With DFT (r2SCAN), we obtain for YHfCu2Sn2 in P-3m1 an unscreened Drude plasma frequency ħω_p of 3.50 eV, a minimum Drude plasma frequency over polarization directions of 1.98 eV, an energy of the lowest-lying plasmon of 13.86 eV, a solar-weighted absorptance of an optically thick sample of 51 %, a T_vis of a 10 nm film of 31 % and a hyperbolic bandwidth of 0.18 eV. With DFT (r2SCAN), we obtain for CaPtAl2 intermetallic in No. 160 a 450 nm reflectance of 38 %, a 550 nm reflectance of 57 %, a 633 nm reflectance of 57 % and a 650 nm reflectance of 56 %. With r2SCAN+U, we obtain for B3 Cr1 O9 Sr3 in No. 148 a c-axis hole mass mh,c of 3.7 mₑ. With DFT (r2SCAN), we obtain for barium strontium germanide (BaSrGe3) in No. 65 a N_5d(EF) of Ba in states/(eV·Ba atom) of 0.19, a N_4d(EF) of Sr in states/(eV·Sr atom) of 0.091, a N_4s(EF) of Ge in states/(eV·Ge atom) of 0.028 and a N_4p(EF) of Ge in states/(eV·Ge atom) of 0.24. Calculations on Gd2 O1 S2 in No. 14 with r2SCAN shifted to the HSE06 gap yield a refractive index at 589 nm for light polarized at 43° to a of 2.46, a n (E ∥ b, λ = 589 nm) of 2.53 and an index of refraction at 589 nm for light polarized 34° from the c-axis of 2.54. With DFT (r2SCAN), we obtain for As4 Hf1 Ni4 Ti1 Zr1 in No. 6 a shortest Ni–As distance of 2.36 Å, a shortest Ti–As distance of 2.49 Å, a shortest Hf–Ni distance of 2.70 Å and a shortest Zr–As distance of 2.72 Å. Calculations on holmium molybdenum carbide (Ho2Mo2C3) in No. 12 with DFT (r2SCAN) yield an average imaginary part of the interband relative permittivity (800–2500 nm) of 27. Calculations on LuAgSi in P-62m with DFT (r2SCAN) yield a cell volume per atom of 18.9 Å3/atom.